DFT results

Task: estimate the HSE06-D3(BJ)//r²SCAN+rVV10 result for the reaction [C4H10O3P]* + Mo(cht)(CO)3 → [C4H10O3P]Mo(cht)(CO)2* + CO (Mo(cht)(CO)3 = tricarbonyl(cycloheptatriene)molybdenum) at a full inhibitor layer of butylphosphonic acid (bound by BuPO3H2 + OH* → PC4H10O3* + H2O; 5.4 per nm²), less one molecule per cell, on a-Al2O3 with a surface OH coverage of 7.2 per nm² (1.11 nm² cell) (remark: not checked against measurements; an unconfirmed saddle; one patch of a glass that a learned potential made; the reference layer relaxed to a lower form; the slab has a lower form).
Answer: transition-state energy (relative to the separated reactants) 1.52 eV and activation barrier (from the adsorbed state) 2.27 eV

Task: estimate the optB88-vdW//r²SCAN+rVV10 result for the reaction [C6H5S]* + HfCl4 → Cl* + [C6H5S]HfCl3 at a full inhibitor layer of benzenethiol (bound by PhSH + NH2* → C6H5S* + NH3; 3.4 per nm²) on amorphous Si3N4 with surface densities of 4.3 NH2 and 4.3 NH per nm² (1.16 nm² cell) (remark: not checked against measurements; its edge-sharing tetrahedra may be unusually reactive; one patch of a glass that a learned potential made; the slab has a lower form).
Answer: transition-state energy (relative to the separated reactants) 1.49 eV, activation barrier (from the adsorbed state) 2.08 eV, reaction energy (from the separated reactants to the adsorbed products) 0.06 eV and reaction energy (from the separated reactants to the separated products) 0.73 eV

Task: estimate the rev-vdW-DF2//r²SCAN+rVV10 result for the reaction WCl5 → WCl4* + Cl* at a full inhibitor layer of acetylacetone (enol) (bound by Hacac → C5H7O2* + ½ H2; 3.4 per nm²) on pristine TiN(100) (1.78 nm² cell) (remark: not checked against measurements).
Answer: transition-state energy (relative to the separated reactants) 0.34 eV, shift of the transition-state energy by the inhibitor (inhibited less uninhibited surface, each at its best site) 4.60 eV and reaction energy (from the separated reactants to the adsorbed products) -0.43 eV

Q: What does rev-vdW-DF2//r²SCAN+rVV10 give for the reaction Hf(OtBu)4 → Hf(OtBu)3* + OtBu* (Hf(OtBu)4 = tetrakis(tert-butoxo)hafnium) at a full inhibitor layer of butanal (bound by butanal → C4H7O* + ½ H2; 4.0 per nm²), less one molecule per cell, on clean W(110) surface (1.48 nm² cell) (remark: not checked against measurements; from a constrained structure, not a true saddle)?
A: The transition-state energy (relative to the separated reactants) is 2.30 eV, the activation barrier (from the adsorbed state) is 3.25 eV and the shift of the transition-state energy by the inhibitor (inhibited less uninhibited surface, each at its best site) is 4.53 eV.

Task: estimate the rev-vdW-DF2 on r²SCAN+rVV10 geometries result for the reaction Si-H + HF → Si-F + H2 of one molecule with one Si-H bond in hydrogenated amorphous silicon carbonitride (SiCN:H) with 39% H (modelled as Si36N22C28H54) (at one 1.5 Å bond picked for a low transition state, with the attacked Si bonded to 1 H, 2 N and 1 C, and the leaving H to 1 Si) (remark: barely checked against measurements; the glass is a bond-switching model; probably about 0.2 eV too low, to judge by coupled cluster on molecules; the highest of 2 saddles).
Answer: transition-state energy (relative to the free gas and the empty glass) 0.48 eV and activation barrier (from the molecule's lowest state beside the bond) 0.80 eV

Task: estimate the ωB97M-V//r²SCAN+rVV10 result for the reaction C-H* + RuO4 → C-(RuO4·H)* at a full inhibitor layer of methanesulfonic acid (bound by MeSO3H + OH* → CH3SO3* + H2O; 0.7 per nm²) on methylated amorphous SiO2 with 2.8 Si-CH3/nm² and 1.4 OH/nm² (model of SiOCH) (1.45 nm² cell) (remark: not checked against measurements; one patch of a glass that a learned potential made; the slab may have a lower form).
Answer: transition-state energy (relative to the separated reactants) 0.84 eV, activation barrier (from the adsorbed state) 1.30 eV, shift of the transition-state energy by the inhibitor (inhibited less uninhibited surface, each at its best site) 0.05 eV and reaction energy (from the separated reactants to the adsorbed products) -1.94 eV

Q: What does r²SCAN+rVV10 give for the reaction [C4H9S]* + Hf(OtBu)4 → OtBu* + [C4H9S]Hf(OtBu)3* (Hf(OtBu)4 = tetrakis(tert-butoxo)hafnium) at a full inhibitor layer of butanethiol (bound by BuSH → C4H9S* + ½ H2; 6.1 per nm²) on clean Cu(111) surface (1.48 nm² cell) (remark: not checked against measurements; a higher saddle may lie on the way; a surface atom is drawn up, over an unknown barrier; an inhibitor lifts off the surface, over an unknown barrier; an unconfirmed saddle)?
A: The transition-state energy (relative to the separated reactants) is 2.65 eV and the activation barrier (from the adsorbed state) is 3.22 eV.

Q: What does rev-vdW-DF2//r²SCAN+rVV10 give for the reaction Mo(PhEt)2 → C16H19Mo* + H* (by C-H scission; Mo(PhEt)2 = bis(ethylbenzene)molybdenum) at a full inhibitor layer of trimethoxy(propyl)silane (bound by Si(nPr)(OMe)3 → SiC5H13O2* + CH2O* + ½ H2; 2.0 per nm²) on clean Mo(110) surface (1.54 nm² cell) (remark: not checked against measurements; an unconfirmed saddle)?
A: The transition-state energy (relative to the separated reactants) is 0.70 eV, the activation barrier (from the adsorbed state) is 1.45 eV and the shift of the transition-state energy by the inhibitor (inhibited less uninhibited surface, each at its best site) is 3.79 eV.

Q: What does rev-vdW-DF2//r²SCAN+rVV10 give for the reaction O-H* + MoCp2H2 → O-MoH(C5H5)2* + H2 (MoCp2H2 = bis(cyclopentadienyl)dihydridomolybdenum) on hydroxylated monoclinic ZrO2(-111) with 4.5 bridging OH nm⁻² (1.33 nm² cell) (remark: r2SCAN+rVV10 missed its lab check on barriers)?
A: The transition-state energy (relative to the separated reactants) is 1.03 eV.

Q: What does rev-vdW-DF2//r²SCAN+rVV10 give for the reaction TiCl4 → TiCl3* + Cl* (with one of the surface's OH pulled off it and onto the Ti, so that the unit has no bond to the surface) on Cu2O(100) model of the Cu native oxide, with 5.6 bridging OH sites per nm² (1.43 nm² cell) (remark: r2SCAN+rVV10 missed its lab check on barriers)?
A: The transition-state energy (relative to the separated reactants) is -0.90 eV.

Task: estimate the r²SCAN on r²SCAN+rVV10 geometries result for the reaction Si-N + NH3 → Si-NH2 + H-N of one molecule with one Si-N bond in Si40O40N18C10H14 model of amorphous SiOCN with 11 at.% hydrogen (lowest found in a search over such bonds) (remark: barely checked against measurements; the glass is a bond-switching model; probably about 0.2 eV too low, to judge by coupled cluster on molecules).
Answer: transition-state energy (relative to the free gas and the empty glass) 0.60 eV

Task: estimate the optB88-vdW//r²SCAN+rVV10 result for the reaction O-H* + HfCl4 → O-HfCl3* + HCl at a full inhibitor layer of (dimethylamino)trimethylsilane (bound by SiMe3(NMe2) + H* → SiC3H9* + C2H7N; 2.7 per nm²) on a-WO3 surface (4.1 OH nm⁻²) representing the native oxide of tungsten (1.46 nm² cell) (remark: not checked against measurements; from a constrained structure, not a true saddle; one patch of a glass that a learned potential made; the true top may be higher).
Answer: transition-state energy (relative to the separated reactants) 1.32 eV, activation barrier (from the adsorbed state) 1.86 eV and shift of the transition-state energy by the inhibitor (inhibited less uninhibited surface, each at its best site) 2.10 eV

Task: estimate the optB88-vdW//r²SCAN+rVV10 result for the reaction TiCl4 → TiCl3* + Cl* at a full inhibitor layer of acetylacetone (enol) (bound by Hacac → C5H7O2* + ½ H2; 2.5 per nm²) on clean Ru(0001) surface (1.57 nm² cell) (remark: not checked against measurements; from a constrained structure, not a true saddle; other bonds change too; the inhibitors move aside, over an unknown barrier; the top may be a constrained point on the way into the layer).
Answer: transition-state energy (relative to the separated reactants) -0.54 eV and shift of the transition-state energy by the inhibitor (inhibited less uninhibited surface, each at its best site) 2.14 eV

Task: estimate the HSE06-D3(BJ)//r²SCAN+rVV10 result for the reaction O-[C3H9Si]* + Hf(MeCp)2Me2 → O-Hf(MeCp)2Me* + [C3H9Si]Me (Hf(MeCp)2Me2 = dimethylbis(methylcyclopentadienyl)hafnium) at a full inhibitor layer of (dimethylamino)trimethylsilane (bound by SiMe3(NMe2) + H* → SiC3H9* + C2H7N; 2.5 per nm²) on amorphous HfO2 with 6.7 OH per nm² (1.19 nm² cell) (remark: not checked against measurements; from a constrained structure, not a true saddle; one patch of a glass that a learned potential made).
Answer: transition-state energy (relative to the separated reactants) 2.94 eV and activation barrier (from the adsorbed state) 3.84 eV

Q: What does optB88-vdW//r²SCAN+rVV10 give for the reaction HfCl4 → HfCl3* + Cl* at a full inhibitor layer of ethanol (bound by EtOH → C2H5O* + ½ H2; 5.4 per nm²) on clean Co(0001) surface (1.47 nm² cell) (remark: not checked against measurements; the inhibitors move aside, over an unknown barrier; the top may be a constrained point on the way into the layer)?
A: The transition-state energy (relative to the separated reactants) is 0.02 eV and the shift of the transition-state energy by the inhibitor (inhibited less uninhibited surface, each at its best site) is 1.78 eV.

Task: estimate the PBE0-D3(BJ) on r²SCAN+rVV10 geometries result for the reaction Si-H + HF → Si-F + H2 of one molecule with one Si-H bond in hydrogenated amorphous silicon carbonitride (SiCN:H) with 21% H (modelled as Si46N32C26H28) (at one 1.49 Å bond picked as typical, with the attacked Si bonded to H at 1.49, N at 1.81, C at 1.94 and C at 2.13 Å, and the leaving H to 1 Si) (remark: barely checked against measurements; the glass is a bond-switching model; this glass's gap and easiest reactions may be those of defects; probably about 0.2 eV too low, to judge by coupled cluster on molecules).
Answer: transition-state energy (relative to the free gas and the empty glass) 1.14 eV and activation barrier (from the molecule's lowest state beside the bond) 2.09 eV